DFT results

| compound | symmetry | functional | result |
|---|---|---|---|
| Li2MgSnSe3S | P1 | PET-OMAD-S (machine-learned potential) | shear modulus (Hill average) 12.81 GPa; Young's modulus (Hill average) 33.98 GPa; Poisson's ratio (Hill average) 0.326; longitudinal speed of sound in a polycrystal 3.707 km/s; transverse speed of sound in a polycrystal 1.882 km/s; elastic Debye temperature 216.4 K |
| Pt5Cu | Cmmm | EAM (force field) | shear modulus (Hill average) 74.55 GPa; Young's modulus (Hill average) 205.1 GPa; Poisson's ratio (Hill average) 0.376; longitudinal speed of sound in a polycrystal 4.312 km/s; transverse speed of sound in a polycrystal 1.925 km/s; elastic Debye temperature 266.5 K |
| SrMgO$_{2}$ (strontium magnesium oxide) | P4/mmm | MACE-MPA-0 (machine-learned potential) | shear modulus (Hill average) 70.18 GPa; Young's modulus (Hill average) 171.2 GPa; elastic constant C11 188.8 GPa; elastic constant C12 54.52 GPa; elastic constant C13 55.48 GPa; elastic constant C33 209.6 GPa |
| Ge$_{3}$Sn$_{2}$Se$_{4}$Te | R3m | PET-OMAD-S (machine-learned potential) | shear modulus (Hill average) 18.65 GPa; Young's modulus (Hill average) 48.65 GPa; elastic constant C11 87.41 GPa; elastic constant C12 24.46 GPa; elastic constant C13 31.76 GPa; elastic constant C33 42.55 GPa |